Computed values

monoclinic Au$_2$Sc$_2$Ba$_2$Te$_3$Se$_3$ (Pm, monoclinic) by DFT-PBEsol → mixing energy relative to BaScAuTe$_3$ and BaScAuSe$_3$ in the P21/m structure 48.04 meV per atom